Simulation summary

amorphous InGaZnO4, O atom (bonded to 2 In and 1 Zn at 1.93 to 2.12 Å), defect-free, quenched sample 2
functional: LAK on r2SCAN geometries
remark: such values missed their lab check; a learned potential made the glass
¹⁷O NMR quadrupolar coupling parameter C_Q: 4.73 MHz